Simulation summary

reaction Me-amd* + O* → CH3NC(CH3)NCH2* + OH* on Ru(10-11), Me-amd: N,N'-dimethylacetamidinate
functional: rev-vdW-DF2
remark: this method missed its lab check
activation energy relative to the separately adsorbed reactants: 1.49 eV

step in which adsorbed Mo(CH<sub>3</sub>)Br<sub>3</sub> and adsorbed H react to give adsorbed MoBr<sub>3</sub> and adsorbed CH<sub>4</sub> on Mo(110)
functional: r2SCAN+rVV10//rev-vdW-DF2
remark: the same calculation in rev-vdW-DF2 missed its lab check; the path may rise further; only an estimate, as no saddle converged; a reactant or product has no intact minimum
activation energy relative to the separately adsorbed reactants: 1.14 eV

reaction Rh(acac)3* + O* → Rh(CH3C(O)CHC(CH2)O)(acac)2* + OH* on Rh(111) precovered with 5.1 O per nm², 1.57 nm² cell, acac: acetylacetonate
functional: rev-vdW-DF2
remark: this method missed its lab check on clean surfaces' barriers
activation energy relative to the separately adsorbed reactants: 1.31 eV

Al(N(CH<sub>3</sub>)<sub>2</sub>)3* + TaCl<sub>5</sub>* → Al(N(CH<sub>3</sub>)<sub>2</sub>)3Cl* + TaCl<sub>4</sub>* on the Al-terminated Al<sub>3</sub>Ta(110) surface
functional: RPBE//rev-vdW-DF2
activation energy relative to the separately adsorbed reactants: 1.25 eV

the reaction C2H5* + O* → C2H4* + OH* on Ir(111)
functional: optB88-vdW//rev-vdW-DF2
remark: the same calculation in rev-vdW-DF2 missed its lab check
activation energy relative to the separately adsorbed reactants: 1.29 eV

surface step Ti(CH<sub>3</sub>)<sub>2</sub>Cl<sub>2</sub>* + H* → Ti(CH<sub>3</sub>)Cl<sub>2</sub>* + CH<sub>4</sub>* on γ-TiAl(110) terminated by Al
functional: r2SCAN+rVV10//rev-vdW-DF2
remark: the same calculation in rev-vdW-DF2 missed its lab check; the slab's lower magnetic state isn't used
activation energy relative to the separately adsorbed reactants: 1.57 eV

the reaction WOF4* + SiH3* → WOF3* + SiH3F* on Si-terminated tetragonal WSi2(112)
functional: rev-vdW-DF2
remark: this method missed its lab check; the path may rise further; only an estimate, as no saddle converged
activation energy relative to the separately adsorbed reactants: 0.18 eV